Computed values

Ac2O8PuTl (P2/m) by r²SCAN -> ⟨V_Bader⟩(Tl) 20.1 Å^3, ⟨V_Bader⟩(Ac) 21.5 Å^3, ⟨V_Bader⟩(Pu) 13.1 Å^3, ⟨V_Bader⟩(O) 14.6 Å^3
Cs4F10Np (I4/m) by r2SCAN+U -> ⟨V_Bader⟩(Cs) 36.7 Å^3, ⟨V_Bader⟩(Np) 13.2 Å^3, ⟨V_Bader⟩(F) 16.3 Å^3
Sr3LaV4O12 (I4/m) by r2SCAN+U -> ⟨V_Bader⟩(Sr) 15.2 Å^3, ⟨V_Bader⟩(La) 17.1 Å^3, ⟨V_Bader⟩(V) 6.8 Å^3, ⟨V_Bader⟩(O) 11.8 Å^3
Ca2PtGa7 (P-4m2) by r²SCAN -> ⟨V_Bader⟩(Ca) 14.3 Å^3, ⟨V_Bader⟩(Pt) 25.6 Å^3, ⟨V_Bader⟩(Ga) 19.7 Å^3
Co16Mg6Si7 (Fm-3m) by r²SCAN -> ⟨V_Bader⟩(Mg) 5.8 Å^3, ⟨V_Bader⟩(Co) 13.9 Å^3, ⟨V_Bader⟩(Si) 13.9 Å^3
B2Mn5MoW2 (P4/mbm) by r²SCAN -> ⟨V_Bader⟩(W) 15.4 Å^3, ⟨V_Bader⟩(Mo) 14.6 Å^3, ⟨V_Bader⟩(Mn) 10.3 Å^3, ⟨V_Bader⟩(B) 9.0 Å^3
CdFe3(CO3)4 (P1) by r2SCAN+U -> ⟨V_Bader⟩(Cd) 14.8 Å^3, ⟨V_Bader⟩(Fe) 9.8 Å^3, ⟨V_Bader⟩(C) 2.9 Å^3, ⟨V_Bader⟩(O) 12.9 Å^3
AgAlAu (P-6m2) by r²SCAN -> ⟨V_Bader⟩(Ag) 17.2 Å^3, ⟨V_Bader⟩(Au) 23.2 Å^3, ⟨V_Bader⟩(Al) 10.1 Å^3
Ac2MgS6Ti (C2/m) by r²SCAN -> ⟨V_Bader⟩(Mg) 5.4 Å^3, ⟨V_Bader⟩(Ac) 24.8 Å^3, ⟨V_Bader⟩(Ti) 8.7 Å^3, ⟨V_Bader⟩(S) 27.1 Å^3
LaPRh (I41md) by r²SCAN -> ⟨V_Bader⟩(La) 20.6 Å^3, ⟨V_Bader⟩(Rh) 20.7 Å^3, ⟨V_Bader⟩(P) 20.3 Å^3
ErP2Se6Tl (P21) by r2SCAN+rVV10 -> ⟨V_Bader⟩(Tl) 29.6 Å^3, ⟨V_Bader⟩(Er) 16.0 Å^3, ⟨V_Bader⟩(P) 14.7 Å^3, ⟨V_Bader⟩(Se) 30.3 Å^3
RbS4SiYb (P212121) by r2SCAN+rVV10 -> ⟨V_Bader⟩(Rb) 28.4 Å^3, ⟨V_Bader⟩(Yb) 14.7 Å^3, ⟨V_Bader⟩(Si) 5.3 Å^3, ⟨V_Bader⟩(S) 31.5 Å^3
Bi2Cs2MnS5 (Pnma) by r2SCAN+rVV10 -> ⟨V_Bader⟩(Cs) 37.9 Å^3, ⟨V_Bader⟩(Bi) 22.5 Å^3, ⟨V_Bader⟩(Mn) 13.6 Å^3, ⟨V_Bader⟩(S) 32.3 Å^3
C3H7N4Cl (C2/c) by r2SCAN+rVV10 -> ⟨V_Bader⟩(C) 10.0 Å^3, ⟨V_Bader⟩(H) 4.0 Å^3, ⟨V_Bader⟩(N) 12.4 Å^3, ⟨V_Bader⟩(Cl) 32.8 Å^3
CuFe2Rh3S8 (R3m) by r²SCAN -> ⟨V_Bader⟩(Cu) 13.6 Å^3, ⟨V_Bader⟩(Fe) 11.2 Å^3, ⟨V_Bader⟩(Rh) 13.8 Å^3, ⟨V_Bader⟩(S) 20.1 Å^3
MoPdP2 (P63/mmc) by r²SCAN -> ⟨V_Bader⟩(Mo) 13.6 Å^3, ⟨V_Bader⟩(Pd) 15.0 Å^3, ⟨V_Bader⟩(P) 15.8 Å^3
Ba3CrO5 (I4/mcm) by r2SCAN+U -> ⟨V_Bader⟩(Ba) 23.4 Å^3, ⟨V_Bader⟩(Cr) 8.2 Å^3, ⟨V_Bader⟩(O) 15.5 Å^3
InIr2SnSr (P4/nmm) by r²SCAN -> ⟨V_Bader⟩(Sr) 18.5 Å^3, ⟨V_Bader⟩(Ir) 26.6 Å^3, ⟨V_Bader⟩(In) 19.5 Å^3, ⟨V_Bader⟩(Sn) 19.7 Å^3
BrI2KSn (P21/m) by r2SCAN+rVV10 -> ⟨V_Bader⟩(K) 23.3 Å^3, ⟨V_Bader⟩(Sn) 25.7 Å^3, ⟨V_Bader⟩(I) 52.9 Å^3, ⟨V_Bader⟩(Br) 43.1 Å^3
Al6Y (P4/nbm) by r²SCAN -> ⟨V_Bader⟩(Y) 17.0 Å^3, ⟨V_Bader⟩(Al) 19.1 Å^3
Al6GaSc (Cmmm) by r²SCAN -> ⟨V_Bader⟩(Sc) 11.6 Å^3, ⟨V_Bader⟩(Ga) 21.3 Å^3, ⟨V_Bader⟩(Al) 17.1 Å^3
Ba7In2Pd2 (Cmmm) by r²SCAN -> ⟨V_Bader⟩(Ba) 36.8 Å^3, ⟨V_Bader⟩(Pd) 44.3 Å^3, ⟨V_Bader⟩(In) 60.0 Å^3
AgZn3Zr12 (P4/mmm) by r²SCAN -> ⟨V_Bader⟩(Zr) 19.6 Å^3, ⟨V_Bader⟩(Ag) 26.3 Å^3, ⟨V_Bader⟩(Zn) 22.8 Å^3
AlAu2Ti (Fm-3m) by r²SCAN -> ⟨V_Bader⟩(Au) 23.9 Å^3, ⟨V_Bader⟩(Ti) 10.0 Å^3, ⟨V_Bader⟩(Al) 8.1 Å^3